Computed values

Hf2CSn MAX phase in P63/mmc | r2SCAN | volume 17.3 Å³ per atom
Si2C3 in I-4m2, at 2.5 GPa | PET-OMat-S (machine-learned potential) | volume 9.4 Å³ per atom